Calculated properties

Sb₄Te₃ in R3̄m ([112̄0], [0001] shear strain component = +5.4%) was studied in PBEsol, where its computed band gap E_g equals 0.00 eV. Within N12-SX, Y2Au2In in P4/mbm is found to have a computed band gap E_g of 0.00 eV. Ag₂GeS₂Te in Cmc2₁ (cell parameters taken from Ag₂SnS₂Te) was studied in MS0, where its computed band gap E_g equals 0.64 eV. intermetallic Fe₃PtNi₄ in C2/m (-3% biaxial strain parallel to (010)) was studied in r2SCAN, where its computed band gap E_g equals 0.00 eV.